| Formula | Case | Functional | Remark | Result |
|---|---|---|---|---|
| amorphous HfO2 with 6.7 OH per nm² | (cyclopentadienyl)trimethoxohafnium adsorbed on a full inhibitor layer of (dimethylamino)trimethylsilane (bound by SiMe3(NMe2) + H* → SiC3H9* + C2H7N; 2.5 per nm²), less one molecule per cell,, 1.19 nm² cell | transition-state theory on optB88-vdW//r2SCAN+rVV10 | not checked against measurements; one patch of a glass that a learned potential made; with estimated vibrations | Arrhenius E_des for intact molecular desorption at 250 °C 1.60 eV; log10 of the molecular desorption rate constant in s⁻¹ at 150 °C 4.1; log10 of the molecular desorption rate constant in s⁻¹ at 250 °C 7.8; log10 of the molecular desorption rate constant in s⁻¹ at 350 °C 10.2 |
| W(110)-(2×1)-O (0.5 ML, threefold hollow sites) | reaction MoCl5 → MoCl4* + Cl*, lateral cell area: 1.13 nm² | r2SCAN+rVV10 | not checked against measurements | energy change of reaction from isolated reactants to adsorbed products -3.96 eV |
| amorphous SiO2 surface bearing 4.1 OH groups per nm² | reaction [C6H5O]* + MoO2Cl2 → Cl* + [C6H5O]MoO2Cl at a full inhibitor layer of phenol (bound by phenol + OH* → C6H5O* + H2O; 4.1 per nm²), 1.45 nm² slab cell, gas phase at 10 Pa | transition-state theory on rev-vdW-DF2//r2SCAN+rVV10 | not checked against measurements; one patch of a glass that a learned potential made; the slab has a lower form; with estimated vibrations | Arrhenius activation energy at 400 °C, relative to the adsorbed state 2.18 eV; log10 of the rate constant from the adsorbed state in s⁻¹ at 400 °C -4.0; log kb (base 10, backward reaction, s⁻¹) at 400 °C 3.7; log10 of the reactive uptake coefficient at 400 °C -18.6 |
| clean copper (111) surface | reaction Ru(EtCp)(dmpd) → Ru(dmpd)* + EtCp* (Ru(EtCp)(dmpd) = (2,4-dimethylpentadienyl)(ethylcyclopentadienyl)ruthenium) at a full inhibitor layer of butanethiol (bound by BuSH → C4H9S* + ½ H2; 6.1 per nm²), 1.48 nm² slab cell, gas phase at 10 Pa | transition-state theory on optB88-vdW//r2SCAN+rVV10 | not checked against measurements; a surface atom is drawn up, over an unknown barrier; from a constrained structure, not a true saddle; its electronic state is in doubt; with estimated vibrations | log10 of the rate constant from the adsorbed state in s⁻¹ at 250 °C -23.1 |
| clean ruthenium (0001) surface | reaction [C2H3O2]* + CoCp(CO)2 → [C2H3O2]Co(C5H5)(CO)* + CO (CoCp(CO)2 = dicarbonyl(cyclopentadienyl)cobalt) at a full inhibitor layer of acetic acid (bound by AcOH → C2H3O2* + ½ H2; 7.6 per nm²), 1.57 nm² slab cell, gas phase at 10 Pa | transition-state theory on r2SCAN+rVV10 | not checked against measurements; its electronic state is in doubt; with estimated vibrations | log10 of the net rate per site in s⁻¹ at 150 °C, ignoring competing reactions -25.1; log10 of the net rate per site in s⁻¹ at 250 °C, ignoring competing reactions -20.6; log10 of the net rate per site in s⁻¹ at 350 °C, ignoring competing reactions -17.5 |
| TiN (100), bare | reaction [C12H28NSi]* + Ru(EtCp)2 → EtCp* + [C12H28NSi]Ru(EtCp)* (Ru(EtCp)2 = bis(ethylcyclopentadienyl)ruthenium) at a full inhibitor layer of (dimethylamino)dimethyl(octyl)silane (bound by SiMe2(nOct)(NMe2) → SiC12H28N* + ½ H2; 1.1 per nm²), 1.78 nm² slab cell, gas phase at 10 Pa | transition-state theory on r2SCAN+rVV10 | not checked against measurements; from a constrained structure, not a true saddle; its electronic state is in doubt; with estimated vibrations | log10(ν / s⁻¹) of the reaction out of the adsorbed state at 250 °C 13.5; log10 of the rate constant from the adsorbed state in s⁻¹ at 250 °C -37.6 |